Relaxed structures from a DFT study of Ti at the coincidence interface of Ir(111) with Ti(0001)

They can include metastable forms and reference structures, such as a clean host or a free molecule. Learned potentials proposed many of the starting structures, and made any amorphous part.

A periodic cell (Ir95Ti53), relaxed in r2SCAN with the first 29 atoms held:
148
Lattice="10.8748 0 0 -5.4374 9.4178 0 -5.4374 3.1393 22.3239" pbc="T T T"
Ti -0.002 6.284 19.04
Ti -1.006 3.312 19.089
Ti 2.098 4.224 19.104
Ti -5.723 4.814 19.077
Ti -2.835 5.494 19.104
Ti 3.073 6.9 19.089
Ti -4.778 7.693 19.085
Ti -2.073 8.639 19.089
Ti 0.731 9.132 19.104
Ti -7.268 9.715 19.085
Ti -4.272 10.86 19.085
Ti -1.306 11.481 19.077
Ti -9.289 11.973 19.077
Ir 2.733 3.051 21.202
Ir 5.435 3.144 21.175
Ir -2.685 3.217 21.197
Ir 0.084 3.154 21.236
Ir -4.169 5.532 21.202
Ir -1.327 5.504 21.198
Ir 1.336 5.526 21.198
Ir 3.996 5.493 21.197
Ir -2.755 7.774 21.236
Ir -0.015 7.821 21.198
Ir 2.666 7.923 21.236
Ir -1.316 10.141 21.197
Ir 1.43 10.268 21.202
Ir -5.53 7.881 21.323
Ir -4.059 10.115 21.323
Ir -6.73 10.272 21.323
Ir -0.017 1.561 1.169
Ir 2.701 1.58 1.177
Ir 5.458 1.571 1.169
Ir 8.16 1.554 1.172
Ir -1.399 3.918 1.198
Ir 1.319 3.915 1.193
Ir 4.065 3.909 1.168
Ir 6.782 3.945 1.171
Ir -2.71 6.329 1.195
Ir 0.002 6.285 1.231
Ir 2.747 6.251 1.198
Ir 5.449 6.296 1.172
Ir 1.393 8.61 1.196
Ir 4.095 8.627 1.174
Ir -4.078 8.658 1.17
Ir -1.345 8.678 1.196
Ir 1.36 0.797 3.39
Ir 4.078 0.807 3.398
Ir 6.796 0.786 3.399
Ir 9.514 0.782 3.392
Ir -0.03 3.141 3.371
Ir 2.715 3.14 3.399
Ir 8.142 3.137 3.394
Ir 5.448 3.15 3.373
Ir -1.367 5.5 3.404
Ir 1.364 5.485 3.406
Ir 4.09 5.485 3.397
Ir 6.8 5.502 3.397
Ir 2.734 7.839 3.395
Ir -2.716 7.86 3.374
Ir 0.005 7.861 3.406
Ir 5.448 7.853 3.391
Ir 1.369 2.336 5.619
Ir 4.07 2.341 5.634
Ir -1.354 2.364 5.6
Ir 6.796 2.367 5.608
Ir -2.733 4.723 5.614
Ir -0.004 4.699 5.597
Ir 2.717 4.683 5.614
Ir 5.43 4.703 5.612
Ir -4.083 7.077 5.604
Ir -1.367 7.08 5.596
Ir 1.366 7.063 5.603
Ir 4.082 7.059 5.611
Ir -5.431 9.422 5.606
Ir -2.715 9.435 5.624
Ir 0.012 9.433 5.613
Ir 2.734 9.43 5.612
Ir -0.024 1.571 7.824
Ir 5.455 1.577 7.825
Ir 8.156 1.588 7.832
Ir -1.383 3.949 7.805
Ir 1.355 3.874 7.801
Ir 4.071 3.895 7.825
Ir 6.774 3.929 7.829
Ir 2.711 6.229 7.807
Ir -2.744 6.32 7.802
Ir 0.002 6.281 7.772
Ir 5.424 6.264 7.834
Ir 1.398 8.646 7.806
Ir 4.095 8.615 7.829
Ir -4.065 8.665 7.827
Ir -1.317 8.656 7.8
Ti 2.728 1.554 7.875
Ir 1.298 5.428 10.003
Ir -1.374 5.588 9.988
Ir 0.099 7.821 10.013
Ir -0.062 3.129 10.08
Ir 2.693 3.067 10.139
Ir 5.433 3.135 10.148
Ir -2.727 3.23 10.115
Ir 4.01 5.436 10.124
Ir -4.115 5.563 10.117
Ir 2.771 7.782 10.073
Ir -5.426 7.88 10.13
Ir -2.678 7.937 10.086
Ir -6.773 10.177 10.127
Ir -4.119 10.201 10.131
Ir -1.251 10.168 10.125
Ir 1.443 10.209 10.128
Ti -2.093 2.063 12.22
Ti -4.138 4.226 12.247
Ti -1.18 4.845 12.234
Ti 1.808 5.999 12.242
Ti 4.69 6.576 12.224
Ti -3.379 7.072 12.233
Ti -0.663 8.004 12.247
Ti 2.364 8.805 12.233
Ti -2.599 10.248 12.214
Ti 0.976 2.971 12.26
Ti 3.846 3.738 12.255
Ti -5.427 9.411 12.291
Ti 0.297 10.897 12.257
Ti -3.757 2.609 14.498
Ti -0.858 3.322 14.529
Ti 2.087 4.161 14.499
Ti 5.064 4.866 14.502
Ti -2.883 5.549 14.494
Ti -0.006 6.277 14.46
Ti 2.989 7.033 14.527
Ti -2.156 8.508 14.522
Ti 0.797 9.15 14.499
Ti -7.123 9.867 14.549
Ti -1.304 11.382 14.499
Ti -4.983 7.74 14.556
Ti -4.214 10.658 14.558
Ti 0.845 2.977 16.797
Ti 3.758 3.683 16.828
Ti -4.134 4.33 16.826
Ti -1.23 5.046 16.774
Ti 1.682 5.845 16.772
Ti -6.239 6.556 16.828
Ti -3.293 7.208 16.798
Ti -0.467 7.965 16.769
Ti 2.442 8.674 16.798
Ti -2.558 10.164 16.826
Ti 0.369 10.844 16.826
Ti -7.525 11.547 16.828
Ti -5.442 9.424 16.868

A periodic cell (Ir95Ti53), relaxed in r2SCAN with the first 29 atoms held:
148
Lattice="10.8748 0 0 -5.4374 9.4178 0 -5.4374 3.1393 22.3239" pbc="T T T"
Ti -0.002 6.284 19.04
Ti -1.006 3.312 19.089
Ti 2.098 4.224 19.104
Ti -5.723 4.814 19.077
Ti -2.835 5.494 19.104
Ti 3.073 6.9 19.089
Ti -4.778 7.693 19.085
Ti -2.073 8.639 19.089
Ti 0.731 9.132 19.104
Ti -7.268 9.715 19.085
Ti -4.272 10.86 19.085
Ti -1.306 11.481 19.077
Ti -9.289 11.973 19.077
Ir 2.733 3.051 21.202
Ir 5.435 3.144 21.175
Ir -2.685 3.217 21.197
Ir 0.084 3.154 21.236
Ir -4.169 5.532 21.202
Ir -1.327 5.504 21.198
Ir 1.336 5.526 21.198
Ir 3.996 5.493 21.197
Ir -2.755 7.774 21.236
Ir -0.015 7.821 21.198
Ir 2.666 7.923 21.236
Ir -1.316 10.141 21.197
Ir 1.43 10.268 21.202
Ir -5.53 7.881 21.323
Ir -4.059 10.115 21.323
Ir -6.73 10.272 21.323
Ir -0.018 1.562 1.171
Ir 2.699 1.579 1.17
Ir 5.457 1.574 1.176
Ir 8.158 1.555 1.169
Ir -1.406 3.917 1.195
Ir 1.321 3.913 1.197
Ir 4.066 3.911 1.168
Ir 6.783 3.95 1.169
Ir -2.715 6.327 1.195
Ir -0.001 6.289 1.23
Ir 2.746 6.253 1.198
Ir 5.45 6.296 1.173
Ir 1.393 8.611 1.194
Ir 4.095 8.629 1.174
Ir -4.079 8.658 1.173
Ir -1.349 8.678 1.195
Ir 1.357 0.799 3.391
Ir 4.082 0.806 3.396
Ir 6.793 0.788 3.399
Ir 9.507 0.784 3.391
Ir -0.02 3.135 3.392
Ir 2.701 3.15 3.374
Ir 5.435 3.14 3.401
Ir 8.149 3.144 3.372
Ir -1.37 5.498 3.401
Ir 1.36 5.49 3.401
Ir 4.087 5.487 3.398
Ir 6.796 5.498 3.399
Ir 0.004 7.847 3.382
Ir 2.73 7.843 3.397
Ir -2.715 7.873 3.396
Ir 5.444 7.853 3.391
Ir 1.363 2.348 5.603
Ir 4.091 2.345 5.629
Ir -1.368 2.364 5.603
Ir 6.786 2.355 5.635
Ir -2.735 4.716 5.604
Ir -0.007 4.705 5.605
Ir 2.715 4.689 5.605
Ir 5.428 4.703 5.618
Ir -4.088 7.072 5.61
Ir -1.359 7.077 5.596
Ir 1.359 7.069 5.594
Ir 4.071 7.063 5.611
Ir -5.437 9.425 5.609
Ir -2.71 9.424 5.608
Ir 0.014 9.441 5.621
Ir 2.725 9.431 5.609
Ir -0.016 1.574 7.832
Ir 2.747 1.561 7.824
Ir 8.151 1.584 7.824
Ir -1.401 3.95 7.806
Ir 1.355 3.884 7.804
Ir 4.084 3.904 7.824
Ir 6.771 3.93 7.823
Ir 2.709 6.242 7.808
Ir -2.751 6.309 7.805
Ir -0.001 6.286 7.77
Ir 5.42 6.263 7.832
Ir 4.085 8.621 7.832
Ir -4.061 8.656 7.83
Ir -1.321 8.655 7.798
Ir 1.399 8.652 7.796
Ti 5.457 1.578 7.875
Ir 1.294 5.438 9.999
Ir -1.384 5.585 9.994
Ir 0.083 7.834 9.989
Ir -0.084 3.132 10.079
Ir 2.7 3.067 10.123
Ir -2.742 3.227 10.122
Ir 4.005 5.439 10.124
Ir -4.121 5.563 10.133
Ir 2.764 7.784 10.097
Ir -5.426 7.884 10.11
Ir -2.686 7.928 10.087
Ir -6.775 10.179 10.132
Ir -4.109 10.204 10.135
Ir -1.279 10.179 10.112
Ir 1.445 10.187 10.123
Ir 5.441 3.156 10.154
Ti -2.067 2.072 12.226
Ti 1.011 2.968 12.234
Ti -1.151 4.852 12.24
Ti 1.825 5.997 12.247
Ti 4.703 6.576 12.218
Ti -3.364 7.065 12.236
Ti -0.647 7.997 12.24
Ti -2.589 10.211 12.23
Ti 0.286 10.902 12.227
Ti 3.844 3.743 12.26
Ti -4.118 4.227 12.261
Ti 2.4 8.812 12.257
Ti -5.413 9.419 12.287
Ti -3.756 2.596 14.498
Ti -0.839 3.322 14.527
Ti 2.084 4.159 14.499
Ti 5.072 4.868 14.502
Ti -2.871 5.544 14.499
Ti 0.006 6.286 14.461
Ti 3.002 7.027 14.53
Ti -2.144 8.501 14.525
Ti 0.795 9.158 14.496
Ti -1.291 11.38 14.497
Ti -4.972 7.741 14.551
Ti -7.104 9.868 14.558
Ti -4.207 10.662 14.555
Ti 0.847 2.973 16.798
Ti 3.761 3.682 16.826
Ti -4.131 4.324 16.826
Ti -1.222 5.045 16.774
Ti 1.687 5.841 16.774
Ti -6.232 6.558 16.828
Ti -3.291 7.205 16.797
Ti -0.461 7.966 16.77
Ti 2.439 8.674 16.796
Ti -2.553 10.166 16.828
Ti 0.374 10.843 16.826
Ti -7.521 11.55 16.827
Ti -5.435 9.42 16.87

A periodic cell (Ir95Ti53), relaxed in r2SCAN with the first 29 atoms held:
148
Lattice="10.8748 0 0 -5.4374 9.4178 0 -5.4374 3.1393 22.3239" pbc="T T T"
Ti -0.002 6.284 19.04
Ti -1.006 3.312 19.089
Ti 2.098 4.224 19.104
Ti -5.723 4.814 19.077
Ti -2.835 5.494 19.104
Ti 3.073 6.9 19.089
Ti -4.778 7.693 19.085
Ti -2.073 8.639 19.089
Ti 0.731 9.132 19.104
Ti -7.268 9.715 19.085
Ti -4.272 10.86 19.085
Ti -1.306 11.481 19.077
Ti -9.289 11.973 19.077
Ir 2.733 3.051 21.202
Ir 5.435 3.144 21.175
Ir -2.685 3.217 21.197
Ir 0.084 3.154 21.236
Ir -4.169 5.532 21.202
Ir -1.327 5.504 21.198
Ir 1.336 5.526 21.198
Ir 3.996 5.493 21.197
Ir -2.755 7.774 21.236
Ir -0.015 7.821 21.198
Ir 2.666 7.923 21.236
Ir -1.316 10.141 21.197
Ir 1.43 10.268 21.202
Ir -5.53 7.881 21.323
Ir -4.059 10.115 21.323
Ir -6.73 10.272 21.323
Ir -0.017 1.562 1.173
Ir 2.701 1.58 1.17
Ir 5.455 1.572 1.168
Ir 8.156 1.552 1.172
Ir -1.402 3.921 1.198
Ir 1.319 3.914 1.197
Ir 4.064 3.908 1.172
Ir 6.782 3.947 1.171
Ir 2.746 6.249 1.198
Ir -2.714 6.325 1.192
Ir 0 6.282 1.229
Ir 5.449 6.293 1.173
Ir 1.391 8.606 1.194
Ir 4.094 8.623 1.173
Ir -4.079 8.654 1.17
Ir -1.347 8.675 1.202
Ir 1.343 0.8 3.369
Ir 4.08 0.797 3.398
Ir 6.808 0.789 3.371
Ir 9.51 0.777 3.39
Ir -0.019 3.133 3.396
Ir 2.715 3.137 3.4
Ir 5.435 3.135 3.401
Ir 8.14 3.134 3.395
Ir -1.373 5.483 3.381
Ir 1.358 5.489 3.406
Ir 4.088 5.486 3.396
Ir 6.798 5.499 3.398
Ir 2.729 7.839 3.397
Ir -2.714 7.87 3.393
Ir 0.002 7.859 3.406
Ir 5.446 7.851 3.389
Ir 1.357 2.333 5.604
Ir 4.079 2.337 5.62
Ir -1.363 2.356 5.61
Ir 6.798 2.353 5.613
Ir -2.73 4.722 5.603
Ir -0.014 4.707 5.597
Ir 2.71 4.687 5.614
Ir 5.43 4.705 5.619
Ir -4.085 7.072 5.607
Ir -1.363 7.082 5.611
Ir 1.362 7.066 5.603
Ir 4.075 7.063 5.611
Ir -5.433 9.419 5.6
Ir -2.707 9.408 5.621
Ir -0.003 9.413 5.637
Ir 2.722 9.425 5.607
Ir 2.743 1.549 7.829
Ir -0.013 1.564 7.829
Ir 5.448 1.572 7.827
Ir 8.145 1.581 7.831
Ir 1.346 3.88 7.804
Ir 4.076 3.895 7.831
Ir 6.779 3.934 7.831
Ir -1.393 3.954 7.799
Ir 2.706 6.236 7.806
Ir -2.746 6.314 7.797
Ir -0.002 6.287 7.771
Ir 5.426 6.268 7.83
Ir -4.07 8.645 7.823
Ti -1.326 8.64 7.84
Ir 1.399 8.639 7.804
Ir 4.086 8.612 7.833
Ir 1.297 5.42 10.008
Ir -1.375 5.584 9.984
Ir 0.105 7.812 10.018
Ir -0.08 3.127 10.073
Ir 2.689 3.068 10.129
Ir -2.733 3.231 10.113
Ir 4.012 5.436 10.111
Ir -4.115 5.562 10.128
Ir 2.777 7.774 10.091
Ir -5.421 7.876 10.13
Ir -2.661 7.918 10.075
Ir -6.771 10.171 10.119
Ir -4.093 10.185 10.121
Ir -1.266 10.174 10.138
Ir 1.432 10.202 10.13
Ir 5.442 3.143 10.155
Ti -2.089 2.077 12.218
Ti 1.003 2.993 12.232
Ti 3.85 3.741 12.248
Ti -1.171 4.866 12.235
Ti 1.824 6.001 12.242
Ti 4.699 6.578 12.225
Ti -3.39 7.094 12.236
Ti -0.686 8.072 12.238
Ti 2.37 8.816 12.236
Ti -2.616 10.23 12.241
Ti -4.128 4.237 12.254
Ti -5.443 9.43 12.286
Ti 0.302 10.913 12.259
Ti -3.754 2.62 14.505
Ti -0.849 3.33 14.52
Ti 2.085 4.164 14.496
Ti 5.066 4.868 14.502
Ti -2.885 5.561 14.497
Ti 0 6.299 14.454
Ti 2.992 7.043 14.528
Ti -2.159 8.501 14.525
Ti 0.798 9.159 14.5
Ti -1.301 11.388 14.5
Ti -4.979 7.753 14.552
Ti -7.129 9.875 14.552
Ti -4.224 10.675 14.554
Ti 0.845 2.981 16.797
Ti 3.759 3.685 16.826
Ti -4.134 4.333 16.827
Ti -1.226 5.051 16.769
Ti 1.682 5.849 16.769
Ti -6.236 6.559 16.827
Ti -3.293 7.209 16.804
Ti -0.464 7.966 16.77
Ti 2.443 8.678 16.796
Ti -2.559 10.169 16.826
Ti 0.37 10.847 16.825
Ti -7.519 11.554 16.827
Ti -5.442 9.426 16.867

A periodic cell (Ir95Ti53), relaxed in r2SCAN with the first 29 atoms held:
148
Lattice="10.8748 0 0 -5.4374 9.4178 0 -5.4374 3.1393 22.3239" pbc="T T T"
Ti -0.002 6.284 19.04
Ti -1.006 3.312 19.089
Ti 2.098 4.224 19.104
Ti -5.723 4.814 19.077
Ti -2.835 5.494 19.104
Ti 3.073 6.9 19.089
Ti -4.778 7.693 19.085
Ti -2.073 8.639 19.089
Ti 0.731 9.132 19.104
Ti -7.268 9.715 19.085
Ti -4.272 10.86 19.085
Ti -1.306 11.481 19.077
Ti -9.289 11.973 19.077
Ir 2.733 3.051 21.202
Ir 5.435 3.144 21.175
Ir -2.685 3.217 21.197
Ir 0.084 3.154 21.236
Ir -4.169 5.532 21.202
Ir -1.327 5.504 21.198
Ir 1.336 5.526 21.198
Ir 3.996 5.493 21.197
Ir -2.755 7.774 21.236
Ir -0.015 7.821 21.198
Ir 2.666 7.923 21.236
Ir -1.316 10.141 21.197
Ir 1.43 10.268 21.202
Ir -5.53 7.881 21.323
Ir -4.059 10.115 21.323
Ir -6.73 10.272 21.323
Ir -0.021 1.562 1.169
Ir 2.7 1.578 1.17
Ir 5.457 1.57 1.171
Ir 8.158 1.553 1.173
Ir -1.403 3.914 1.195
Ir 1.317 3.911 1.2
Ir 4.064 3.906 1.17
Ir 6.785 3.943 1.171
Ir 2.744 6.248 1.194
Ir -2.71 6.321 1.196
Ir 0 6.283 1.228
Ir 5.446 6.291 1.174
Ir 1.391 8.609 1.196
Ir 4.092 8.627 1.173
Ir -4.08 8.656 1.172
Ir -1.346 8.677 1.198
Ir 1.353 0.78 3.366
Ir 4.076 0.802 3.397
Ir 6.796 0.78 3.398
Ir 9.512 0.779 3.392
Ir -0.015 3.133 3.395
Ir 2.71 3.141 3.399
Ir 5.432 3.14 3.401
Ir 8.143 3.135 3.399
Ir -1.382 5.502 3.381
Ir 1.36 5.482 3.404
Ir 4.099 5.491 3.374
Ir 6.797 5.498 3.396
Ir 2.732 7.833 3.396
Ir 5.443 7.849 3.391
Ir -2.716 7.868 3.394
Ir 0.006 7.851 3.406
Ir -1.357 2.358 5.609
Ir 1.355 2.36 5.634
Ir 4.072 2.351 5.616
Ir 6.799 2.364 5.618
Ir -2.729 4.721 5.606
Ir 0.004 4.693 5.614
Ir 2.704 4.687 5.623
Ir 5.423 4.71 5.608
Ir -4.092 7.07 5.613
Ir -1.363 7.062 5.598
Ir 1.365 7.052 5.603
Ir 4.073 7.051 5.605
Ir -5.433 9.421 5.603
Ir -2.723 9.422 5.601
Ir 0.012 9.423 5.612
Ir 2.735 9.419 5.613
Ir -0.02 1.577 7.827
Ir 2.74 1.558 7.821
Ir 5.447 1.577 7.829
Ir 8.154 1.585 7.828
Ir -1.39 3.943 7.804
Ti 1.345 3.874 7.845
Ir 4.065 3.897 7.83
Ir 6.772 3.931 7.832
Ir 2.698 6.225 7.804
Ir -2.744 6.304 7.802
Ir -0.003 6.27 7.768
Ir 5.412 6.257 7.828
Ir -1.32 8.641 7.803
Ir 1.398 8.63 7.805
Ir 4.086 8.607 7.833
Ir -4.067 8.655 7.828
Ir 1.28 5.39 10.02
Ir -1.376 5.563 9.992
Ir 0.087 7.81 10.003
Ir -0.116 3.101 10.098
Ir 2.698 3.053 10.127
Ir -2.745 3.223 10.125
Ir 3.992 5.423 10.12
Ir -4.126 5.551 10.117
Ir 2.762 7.766 10.093
Ir -5.431 7.876 10.115
Ir -2.683 7.916 10.077
Ir -6.79 10.159 10.124
Ir -4.115 10.198 10.13
Ir -1.27 10.157 10.12
Ir 1.432 10.197 10.113
Ir 5.432 3.134 10.155
Ti -2.09 2.074 12.227
Ti 1.033 3.034 12.219
Ti 1.82 6.003 12.247
Ti 4.696 6.587 12.22
Ti -3.38 7.078 12.234
Ti -0.66 8.023 12.239
Ti 2.364 8.813 12.235
Ti -2.599 10.222 12.221
Ti 0.291 10.9 12.245
Ti 3.862 3.75 12.261
Ti -4.131 4.234 12.254
Ti -1.176 4.875 12.251
Ti -5.432 9.441 12.281
Ti -3.758 2.618 14.501
Ti -0.838 3.326 14.518
Ti 2.094 4.177 14.494
Ti 5.077 4.881 14.504
Ti -2.882 5.557 14.502
Ti 0.015 6.295 14.46
Ti 2.997 7.048 14.532
Ti -4.973 7.76 14.549
Ti -2.147 8.51 14.526
Ti 0.798 9.162 14.496
Ti -4.212 10.68 14.55
Ti -1.299 11.391 14.497
Ti -7.12 9.873 14.552
Ti 0.846 2.981 16.795
Ti 3.76 3.687 16.827
Ti -4.132 4.33 16.828
Ti -1.223 5.049 16.77
Ti 1.688 5.849 16.779
Ti -6.233 6.564 16.826
Ti -3.292 7.211 16.797
Ti -0.462 7.968 16.77
Ti 2.44 8.682 16.798
Ti -2.558 10.171 16.824
Ti 0.37 10.847 16.826
Ti -7.518 11.556 16.826
Ti -5.439 9.429 16.864

A periodic cell (Ir95Ti53), relaxed in r2SCAN with the first 29 atoms held:
148
Lattice="10.8748 0 0 -5.4374 9.4178 0 -5.4374 3.1393 22.3239" pbc="T T T"
Ti -0.002 6.284 19.04
Ti -1.006 3.312 19.089
Ti 2.098 4.224 19.104
Ti -5.723 4.814 19.077
Ti -2.835 5.494 19.104
Ti 3.073 6.9 19.089
Ti -4.778 7.693 19.085
Ti -2.073 8.639 19.089
Ti 0.731 9.132 19.104
Ti -7.268 9.715 19.085
Ti -4.272 10.86 19.085
Ti -1.306 11.481 19.077
Ti -9.289 11.973 19.077
Ir 2.733 3.051 21.202
Ir 5.435 3.144 21.175
Ir -2.685 3.217 21.197
Ir 0.084 3.154 21.236
Ir -4.169 5.532 21.202
Ir -1.327 5.504 21.198
Ir 1.336 5.526 21.198
Ir 3.996 5.493 21.197
Ir -2.755 7.774 21.236
Ir -0.015 7.821 21.198
Ir 2.666 7.923 21.236
Ir -1.316 10.141 21.197
Ir 1.43 10.268 21.202
Ir -5.53 7.881 21.323
Ir -4.059 10.115 21.323
Ir -6.73 10.272 21.323
Ir -0.021 1.564 1.169
Ir 2.697 1.579 1.172
Ir 5.459 1.571 1.17
Ir 8.158 1.556 1.169
Ir -1.403 3.92 1.197
Ir 1.315 3.916 1.196
Ir 4.064 3.912 1.172
Ir 6.786 3.949 1.17
Ir -2.713 6.326 1.196
Ir -0.003 6.284 1.231
Ir 2.744 6.253 1.195
Ir 5.45 6.296 1.17
Ir 1.391 8.608 1.193
Ir 4.094 8.628 1.177
Ir -4.081 8.657 1.171
Ir -1.349 8.675 1.198
Ir 1.363 0.803 3.367
Ir 4.077 0.803 3.396
Ir 6.786 0.79 3.376
Ir 9.509 0.777 3.389
Ir -0.02 3.132 3.394
Ir 2.713 3.144 3.397
Ir 5.436 3.141 3.399
Ir 8.14 3.134 3.396
Ir -1.371 5.499 3.403
Ir 1.364 5.491 3.405
Ir 4.089 5.475 3.371
Ir 6.793 5.502 3.398
Ir 2.735 7.84 3.395
Ir -2.722 7.871 3.396
Ir 0.008 7.859 3.405
Ir 5.44 7.854 3.393
Ir 1.354 2.337 5.605
Ir 4.079 2.349 5.62
Ir -1.365 2.353 5.606
Ir 6.798 2.358 5.608
Ir -2.74 4.721 5.611
Ir -0.005 4.703 5.6
Ir 2.72 4.698 5.605
Ir 5.421 4.717 5.612
Ir -4.1 7.079 5.611
Ir -1.367 7.08 5.602
Ir 1.373 7.068 5.602
Ir 4.074 7.079 5.628
Ir -5.453 9.416 5.622
Ir -2.725 9.423 5.601
Ir 0.02 9.43 5.607
Ir 2.738 9.42 5.618
Ir -0.025 1.573 7.826
Ir 2.727 1.56 7.828
Ir 5.461 1.579 7.827
Ir 8.156 1.586 7.825
Ir -1.393 3.946 7.803
Ir 1.348 3.89 7.806
Ir 4.077 3.913 7.829
Ir 6.78 3.934 7.829
Ir 2.709 6.237 7.803
Ir -2.753 6.314 7.801
Ir 0.002 6.28 7.766
Ir 5.418 6.273 7.83
Ir 1.413 8.636 7.801
Ir -4.08 8.651 7.83
Ir -1.322 8.65 7.803
Ti 4.09 8.619 7.865
Ir 1.287 5.431 10.013
Ir -1.381 5.575 9.982
Ir 0.081 7.815 9.992
Ir -0.087 3.132 10.085
Ir 2.679 3.069 10.117
Ir 5.439 3.143 10.135
Ir -2.732 3.221 10.126
Ir 4.007 5.448 10.123
Ir -4.114 5.559 10.128
Ir 2.755 7.775 10.103
Ir -5.404 7.868 10.148
Ir -2.682 7.921 10.088
Ir -6.786 10.18 10.122
Ir -4.13 10.189 10.125
Ir -1.269 10.167 10.111
Ir 1.444 10.191 10.115
Ti -2.08 2.084 12.236
Ti 1.006 2.983 12.237
Ti 3.855 3.727 12.242
Ti -4.133 4.229 12.248
Ti -1.164 4.862 12.236
Ti 4.689 6.566 12.243
Ti -3.371 7.079 12.25
Ti -0.641 8.023 12.238
Ti -2.6 10.214 12.209
Ti 0.299 10.894 12.237
Ti 1.832 5.977 12.256
Ti 2.397 8.817 12.259
Ti -5.435 9.418 12.294
Ti -3.759 2.607 14.498
Ti -0.839 3.326 14.527
Ti 2.097 4.156 14.498
Ti 5.067 4.856 14.503
Ti -2.88 5.539 14.499
Ti 0.001 6.285 14.461
Ti 2.993 7.039 14.535
Ti -2.142 8.504 14.523
Ti 0.802 9.158 14.499
Ti -4.203 10.662 14.549
Ti -1.296 11.377 14.491
Ti -4.973 7.742 14.555
Ti -7.112 9.873 14.562
Ti 0.849 2.972 16.797
Ti 3.762 3.679 16.828
Ti -4.132 4.327 16.826
Ti -1.224 5.047 16.773
Ti 1.685 5.841 16.773
Ti -6.234 6.556 16.828
Ti -3.288 7.206 16.797
Ti -0.46 7.966 16.769
Ti 2.443 8.677 16.799
Ti -2.553 10.165 16.825
Ti 0.371 10.844 16.826
Ti -7.522 11.552 16.829
Ti -5.434 9.425 16.867

A periodic cell (Ir95Ti53), relaxed in r2SCAN with the first 29 atoms held:
148
Lattice="10.8748 0 0 -5.4374 9.4178 0 -5.4374 3.1393 22.3239" pbc="T T T"
Ti -0.002 6.284 19.04
Ti -1.006 3.312 19.089
Ti 2.098 4.224 19.104
Ti -5.723 4.814 19.077
Ti -2.835 5.494 19.104
Ti 3.073 6.9 19.089
Ti -4.778 7.693 19.085
Ti -2.073 8.639 19.089
Ti 0.731 9.132 19.104
Ti -7.268 9.715 19.085
Ti -4.272 10.86 19.085
Ti -1.306 11.481 19.077
Ti -9.289 11.973 19.077
Ir 2.733 3.051 21.202
Ir 5.435 3.144 21.175
Ir -2.685 3.217 21.197
Ir 0.084 3.154 21.236
Ir -4.169 5.532 21.202
Ir -1.327 5.504 21.198
Ir 1.336 5.526 21.198
Ir 3.996 5.493 21.197
Ir -2.755 7.774 21.236
Ir -0.015 7.821 21.198
Ir 2.666 7.923 21.236
Ir -1.316 10.141 21.197
Ir 1.43 10.268 21.202
Ir -5.53 7.881 21.323
Ir -4.059 10.115 21.323
Ir -6.73 10.272 21.323
Ir -0.019 1.566 1.173
Ir 2.701 1.582 1.173
Ir 5.457 1.574 1.171
Ir 8.156 1.557 1.173
Ir -1.405 3.921 1.195
Ir 1.318 3.915 1.193
Ir 4.065 3.91 1.171
Ir 6.784 3.948 1.171
Ir 2.745 6.25 1.196
Ir -2.713 6.325 1.192
Ir -0.002 6.284 1.233
Ir 5.449 6.293 1.173
Ir 1.39 8.611 1.192
Ir 4.092 8.627 1.173
Ir -4.078 8.657 1.173
Ir -1.347 8.679 1.195
Ir 1.355 0.798 3.392
Ir 4.078 0.801 3.398
Ir 6.795 0.782 3.398
Ir 9.508 0.782 3.391
Ir -0.022 3.124 3.371
Ir 2.71 3.147 3.398
Ir 5.435 3.143 3.398
Ir 8.143 3.138 3.397
Ir -1.367 5.502 3.403
Ir 1.357 5.492 3.404
Ir 4.085 5.491 3.398
Ir 6.8 5.503 3.398
Ir 2.743 7.846 3.372
Ir -2.728 7.879 3.371
Ir 0.005 7.855 3.404
Ir 5.445 7.852 3.391
Ir 1.351 2.349 5.604
Ir 4.076 2.349 5.618
Ir -1.355 2.367 5.602
Ir 6.803 2.363 5.617
Ir -2.73 4.727 5.61
Ir -0.007 4.722 5.62
Ir 2.708 4.699 5.611
Ir 5.427 4.717 5.617
Ir -4.085 7.077 5.604
Ir -1.352 7.067 5.621
Ir 1.352 7.059 5.621
Ir 4.066 7.067 5.603
Ir -5.439 9.422 5.609
Ir -2.716 9.412 5.603
Ir 0.014 9.423 5.61
Ir 2.729 9.421 5.604
Ir -0.021 1.581 7.829
Ir 2.737 1.562 7.83
Ir 5.456 1.577 7.828
Ir 8.155 1.595 7.83
Ir 1.349 3.888 7.798
Ir 4.069 3.908 7.829
Ir 6.781 3.943 7.827
Ir -1.391 3.961 7.801
Ir 2.702 6.239 7.801
Ir -2.75 6.309 7.798
Ti -0.002 6.281 7.803
Ir 5.416 6.27 7.831
Ir -1.317 8.645 7.8
Ir 1.397 8.649 7.797
Ir 4.081 8.614 7.828
Ir -4.063 8.652 7.828
Ir 1.288 5.438 10.006
Ir -1.378 5.585 10.005
Ir 0.084 7.822 10.002
Ir -0.081 3.147 10.084
Ir 2.686 3.068 10.126
Ir 5.437 3.143 10.138
Ir -2.737 3.233 10.121
Ir 4.005 5.437 10.121
Ir -4.129 5.56 10.126
Ir 2.751 7.78 10.082
Ir -5.431 7.879 10.115
Ir -2.676 7.918 10.082
Ir -6.777 10.183 10.116
Ir -4.11 10.199 10.115
Ir -1.272 10.175 10.121
Ir 1.438 10.215 10.125
Ti -2.093 2.067 12.219
Ti 1.005 2.967 12.239
Ti 3.85 3.73 12.246
Ti -4.128 4.223 12.248
Ti -1.148 4.85 12.247
Ti 1.817 5.999 12.247
Ti 4.7 6.57 12.221
Ti -3.371 7.07 12.239
Ti -0.66 7.99 12.245
Ti 2.379 8.806 12.241
Ti -2.597 10.206 12.218
Ti 0.289 10.886 12.246
Ti -5.431 9.42 12.281
Ti -3.758 2.602 14.497
Ti -0.849 3.314 14.53
Ti 2.085 4.159 14.497
Ti 5.07 4.862 14.499
Ti -2.876 5.541 14.498
Ti 0.002 6.28 14.459
Ti 2.997 7.026 14.532
Ti -2.142 8.501 14.529
Ti 0.799 9.143 14.498
Ti -1.302 11.379 14.498
Ti -4.977 7.741 14.552
Ti -7.117 9.864 14.552
Ti -4.209 10.657 14.552
Ti 0.847 2.972 16.796
Ti 3.76 3.682 16.826
Ti -4.132 4.324 16.825
Ti -1.226 5.044 16.774
Ti 1.684 5.841 16.774
Ti -6.233 6.554 16.827
Ti -3.291 7.204 16.795
Ti -0.461 7.962 16.772
Ti 2.443 8.673 16.795
Ti -2.557 10.165 16.826
Ti 0.37 10.84 16.824
Ti -7.524 11.546 16.827
Ti -5.439 9.422 16.865
